Compound & Case & Method & Remark & Net Bader charge per area of the B [e/nm²] \\
\hline
the fcc Rh(111) / 3.6 B atoms per nm² / fcc Rh(111) junction & listed from the bottom up, close-packed rows parallel, the two leads aligned & r²SCAN & an idealized interface & 1.1 \\
B at 7 atoms per nm² sandwiched between hcp Ru(0001) leads & listed in order from bottom to top, close-packed rows aligned in plane & r²SCAN & an idealized interface & -0.7 \\
bcc molybdenum (110) junction containing 7.1 boron atoms per square nanometre at the interface & listed in order from bottom to top, close-packed rows aligned in plane & r²SCAN & an idealized interface & -5.0 \\